DFT results

* RbAuI2 in I-42m: PBEsol's bands and phonons, by Fröhlich's formula Fröhlich coupling constant α of the more strongly coupled carrier 5.0